Cu2 O2 S2 Sr2 Zn1 [I4/mmm]; LDA+U; volume 14.4 Å³/atom
Mn8 N1 [Fm-3m]; LDA (remark: doubtful: the cell isn't fully relaxed); volume 9.6 Å³/atom
Cu1 Ga2 In1 La1 [Imm2]; GGA-PBEsol; volume 20.2 Å³/atom
C1 Mo1 Si2 Ti1 Y2 [Cm], ordered Cm structure with 33% unlike-atom pairs; MACE-MPA-0 (machine-learned potential); volume 17.6 Å³/atom